Calculated properties

Within r²SCAN+D3(BJ), BiSAt (P2_1/m, no. 11) is found to have a shortest center-to-vertex distance in the At coordination polyhedron of 3.303 Å and a maximum distance from At to its first-shell neighbors of 3.415 Å.